ZnIn8Al6SiP16 (P-4); r2SCAN+rVV10; calculated VBM–CBM gap 1.6 eV
Ca4Ag4Bi4Ge4(OH)3Se14Cl (P-1); HSE06 hybrid DFT; calculated VBM–CBM gap 1.2 eV
InSnI3 (R-3); r2SCAN+rVV10; calculated VBM–CBM gap 1.4 eV
Ba4Pt2Bi (I-42d); r2SCAN+rVV10; calculated VBM–CBM gap 0.0 eV